First-principles data

crystal & space group & functional & result \\
\hline
IrPt$_2$Zn$_5$ & I4/mmm, tetragonal & r2SCAN & states at Fermi level with spin-orbit coupling 0.31 per eV per atom; cohesive energy with spin-orbit coupling 3.35 eV/atom \\
Ag$_4$SiTe$_5$ & I4, tetragonal & r²SCAN+rVV10 & states at Fermi level with spin-orbit coupling 0.35 per eV per atom \\
Rh$_4$PtZn$_2$Sn & P4/mmm, tetragonal & r2SCAN & states at Fermi level with spin-orbit coupling 0.45 per eV per atom \\
VAuGa$_2$ & P4/mmm, tetragonal & r2SCAN & states at Fermi level with spin-orbit coupling 0.37 per eV per atom \\
Ti$_2$AlSb$_3$ & P$\bar{4}$m2, tetragonal & r2SCAN & states at Fermi level with spin-orbit coupling 0.44 per eV per atom \\
La$_2$Ni$_3$OsSi$_4$ & P$\bar{4}$m2, tetragonal & r2SCAN & states at Fermi level with spin-orbit coupling 0.37 per eV per atom; cohesive energy with spin-orbit coupling 5.56 eV/atom \\
Cs2Hg3ZnF12 & R-3m & r2SCAN & states at Fermi level with spin-orbit coupling 0.27 per eV per atom \\
SrZn$_2$Sb$_2$ & Amm2, orthorhombic & r²SCAN+rVV10 & states at Fermi level with spin-orbit coupling 0.08 per eV per atom \\
HfTi$_5$Ga$_6$ & Immm, orthorhombic & r2SCAN & states at Fermi level with spin-orbit coupling 0.62 per eV per atom \\
Hf$_3$WFe$_8$ & R3m, rhombohedral & r2SCAN & states at Fermi level with spin-orbit coupling 0.60 per eV per atom; cohesive energy with spin-orbit coupling 5.33 eV/atom \\
HfTaNi$_4$ & Imma, orthorhombic & r2SCAN & states at Fermi level with spin-orbit coupling 0.38 per eV per atom; cohesive energy with spin-orbit coupling 5.67 eV/atom \\
CoIr2Zn & R3m & r2SCAN & states at Fermi level with spin-orbit coupling 0.70 per eV per atom; cohesive energy with spin-orbit coupling 4.81 eV/atom \\